Calculated properties

## O8 P2 Sc1 V1 [#12], neutral interstitial vanadium, 36-atom supercell, referenced to the pure elements
GGA-PBEsol results
E$_{form}$: 1.6 eV

## Ir$_2$RhAl$_3$ intermetallic [#123], neutral vacancy on the Ir sublattice (V$_{Ir}$), 24-atom supercell, referenced to the pure elements
GGA-PBEsol results
E$_{form}$: 1.8 eV

## lanthanum rhodium aluminum germanide (La$_2$RhAl$_4$Ge$_2$) [#12], neutral H interstitial (H$_{i}$), 36-atom supercell, referenced to the pure elements
MACE-MPA-0 (machine-learned potential) results
E$_{form}$: -0.8 eV

## Ir1 La6 P2 Se3 [#2], neutral H interstitial (H$_{i}$), 36-atom supercell, referenced to the pure elements
r2SCAN+SOC results
remark: doubtful: it includes the strain energy of another functional's geometry
E$_{form}$: -0.5 eV

## C3 N4 Nb6 Ta1 [#8], neutral B interstitial (B$_{i}$), 42-atom supercell, referenced to the pure elements
PET-OMAD-S (machine-learned potential) results
E$_{form}$: -1.7 eV

## rubidium sodium phosphide (Rb$_2$NaP) [#194], neutral vacancy on the Rb sublattice (V$_{Rb}$), 32-atom supercell, referenced to the pure elements
r²SCAN results
E$_{form}$: 1.0 eV

## Al4 C1 N2 O1 [#121], neutral vacancy on the C sublattice (V$_{C}$), 40-atom supercell, referenced to the pure elements
HSE results
remark: doubtful: it includes the strain energy of another functional's geometry
E$_{form}$: 4.1 eV

## NiGa$_2$Al intermetallic [#11], neutral vacancy on the Al sublattice (V$_{Al}$), 24-atom supercell, referenced to the pure elements
HSE results
remark: doubtful: it includes the strain energy of another functional's geometry
E$_{form}$: 1.0 eV

## Ge2 Si1 Sn1 [#6], neutral Ge antisite on the Sn site (Ge$_{Sn}$) (next to 3 Ge and 1 Sn), 32-atom supercell, referenced to the pure elements
HSE results
remark: doubtful: it includes the strain energy of another functional's geometry
E$_{form}$: -0.1 eV

## tantalum molybdenum carbide (Ta$_3$MoC$_2$) [#156], neutral Mo antisite on the Ta site (Mo$_{Ta}$) (site 1 of 3), 24-atom supercell, referenced to the pure elements
GGA-PBEsol results
E$_{form}$: 0.9 eV

## ZrNi$_8$Zn$_3$ intermetallic [#156], neutral vacancy on the Zn sublattice (V$_{Zn}$) (next to 12 Ni and 4 Zn), 36-atom supercell, referenced to the pure elements
r²SCAN results
E$_{form}$: 1.9 eV

## thallium aluminum iodide (TlAlI$_4$) [#14], neutral He interstitial (He$_{i}$), 24-atom supercell, referenced to the pure elements
GGA-PBEsol results
E$_{form}$: 0.1 eV

## titanium aluminum carbide (Ti$_2$AlC) [#166], neutral N interstitial (N$_{i}$), 28-atom supercell, referenced to the pure elements
optPBE-vdW results
remark: doubtful: it includes the strain energy of another functional's geometry
E$_{form}$: -1.3 eV

## Sc$_3$NiCu$_2$ intermetallic [#65], neutral Sc antisite on the Cu site (Sc$_{Cu}$), 24-atom supercell, referenced to the pure elements
r²SCAN results
E$_{form}$: 1.7 eV

## W$_3$Mo$_5$ intermetallic [#229], neutral vacancy on the Mo sublattice (V$_{Mo}$) (next to 8 Mo), 32-atom simulation cell, W-rich chemical potentials
r2SCAN+SOC results
remark: doubtful: it includes the strain energy of another functional's geometry
E$_{form}$: 3.2 eV

## BaCuZn$_2$ intermetallic [#166], neutral interstitial Cu (Cu$_{i}$), 32-atom supercell, referenced to the pure elements
MACE-MPA-0 (machine-learned potential) results
E$_{form}$: 0.4 eV

## SrYPb6 [Fm-3m], neutral Sr-on-Pb antisite, 32-atom cell, from the pure elements
LAK results
remark: doubtful: it includes the strain energy of another functional's geometry
E$_{form}$: -0.2 eV

## lanthanum manganese iron silicide (LaMnFeSi$_2$) [#119], neutral Fe antisite on the Si site (Fe$_{Si}$), 25-atom supercell, referenced to the pure elements
GGA-PBEsol results
E$_{form}$: 2.3 eV

## As2 Ga3 In1 P2 [#38], neutral vacancy on the Ga sublattice (V$_{Ga}$) (site 1 of 2), 32-atom supercell, referenced to the pure elements
HSE results
remark: doubtful: it includes the strain energy of another functional's geometry
E$_{form}$: 4.5 eV

## C3 Ge2 N3 Zr8 [#164], neutral vacancy on the Ge sublattice (V$_{Ge}$), 48-atom supercell, referenced to the pure elements
r2SCAN+SOC results
E$_{form}$: 2.1 eV

## gold bismuth antimonide (AuBi$_2$Sb) [#166], neutral vacancy on the Sb sublattice (V$_{Sb}$), 28-atom supercell, referenced to the pure elements
HSE results
remark: doubtful: it includes the strain energy of another functional's geometry
E$_{form}$: 0.4 eV

## Pb3 S1 Se2 [#11], neutral vacancy on the Pb sublattice (V$_{Pb}$) (next to 3 S and 3 Se), 24-atom supercell, referenced to the pure elements
SCAN results
E$_{form}$: 2.5 eV

## F2 O9 Pb2 Ti4 [#12], neutral vacancy on the O sublattice (V$_{O}$) (site 4 of 5), 34-atom supercell, referenced to the pure elements
GGA-PBEsol results
E$_{form}$: 5.4 eV

## NbW$_7$ intermetallic [#166], neutral Nb antisite on the W site (Nb$_{W}$) (site 2 of 3), 32-atom simulation cell, Nb-rich chemical potentials
r2SCAN+D3(BJ)+SOC results
remark: doubtful: it includes the strain energy of another functional's geometry
E$_{form}$: -0.2 eV

## As5 Ga6 In1 Sb2 [#44], neutral vacancy on the As sublattice (V$_{As}$) (site 5 of 5), 28-atom supercell, referenced to the pure elements
r2SCAN+rVV10+SOC results
E$_{form}$: 3.2 eV

## strontium lanthanum rhodium nitride (SrLaRh$_2$N$_2$) [#115], neutral vacancy on the N sublattice (V$_{N}$), 24-atom supercell, referenced to the pure elements
r²SCAN results
remark: doubtful
E$_{form}$: 3.1 eV

## calcium magnesium copper phosphide (Ca$_3$Mg$_2$Cu$_2$P$_4$) [#164], neutral Cu antisite on the P site (Cu$_{P}$) (7-fold site), 33-atom supercell, referenced to the pure elements
HSE results
remark: doubtful: it includes the strain energy of another functional's geometry
E$_{form}$: 4.4 eV

## Cd1 Pb2 S1 Se2 [#44], neutral Se antisite on the S site (Se$_{S}$), 30-atom supercell, referenced to the pure elements
SevenNet-l3i5 (machine-learned potential) results
E$_{form}$: -0.1 eV

## barium titanium oxide (Ba$_2$Ti$_2$O$_5$) [#123], neutral vacancy on the Ti sublattice (V$_{Ti}$), 36-atom supercell, referenced to the pure elements
HSE results
remark: doubtful: it includes the strain energy of another functional's geometry
E$_{form}$: 2.5 eV

## zinc titanium oxide (Zn$_2$TiO$_4$) [#227], neutral vacancy on the Zn sublattice (V$_{Zn}$), 28-atom supercell, referenced to the pure elements
GGA-PBEsol results
E$_{form}$: 5.3 eV

## Ir$_3$Co intermetallic [#47], neutral vacancy on the Ir sublattice (V$_{Ir}$) (next to 2 Co and 10 Ir), 32-atom simulation cell, Ir-rich chemical potentials
GGA-PBEsol results
E$_{form}$: 2.3 eV

## As1 Hf1 Sb1 Zr1 [#164], neutral vacancy on the As sublattice (V$_{As}$) (next to 6 Hf), 32-atom supercell, referenced to the pure elements
r2SCAN+SOC results
remark: doubtful: it includes the strain energy of another functional's geometry
E$_{form}$: 4.6 eV